DFT results

compound, symmetry, case, theory, result
Cd5SeTe4, R3m, -2% (0001) biaxial strain, GGA-PBEsol, strain-induced change in total energy 6.208 meV atom⁻¹; mean in-plane normal stress in the tension-positive convention -1.532 GPa
V2MoS6, R-3, at the lattice parameters of MoSn2S6, vdW-DF-cx, D(E) averaged from about 0.2 eV below to about 0.2 eV above EF 0.780 states/eV per atom; near-EF spin polarization 95.41 %; largest local spin magnetic moment μ_spin 1.495 μB